First-principles data

intermetallic Hf2RuBi2 (I4/mmm)
functional: r2SCAN
formation energy: -0.36 eV per atom

Ni2Ga3 (P3m1)
functional: r2SCAN
formation energy: -0.37 eV per atom